| Formula | System | Functional | Remark | C 1s binding energy (referenced to the vacuum level of the adsorbate-free surface, calibrated to one measured line) [eV] |
|---|---|---|---|---|
| bare amorphous HfO2 | C atom (bonded to 2 H, O and C) of intact adsorbed EtOH, coverage 0.84 per nm² | PBEsol ΔSCF on r2SCAN+rVV10 geometries | its lab check passed, but had no case like this; one small patch, and a learned potential made the glass; at best metastable, as a reacted form is lower | 291.89 |